DFT results

When the reaction Ni(CH2CHCH2)(Cp)* → Ni(CH2CHCH2)* + (Cp)* on Ni/Si-terminated NiSi(111) precovered with 3.5 CH3 per nm² (1.16 nm² cell) is calculated with rev-vdW-DF2 (remark: the barrier may be far too high, as the path may not begin at the reactant's lowest pose; the layer rearranges into a higher form than its reference, and a lower one may exist), the Ni-C distance in the transition state (breaking bond) is 2.58 Å, the magnitude of the transition state's imaginary frequency (rigid slab) is 161 cm-1, the net Bader charge on the adsorbate in the transition state is -1.52 e and the zero-point correction to the forward barrier is -0.05 eV.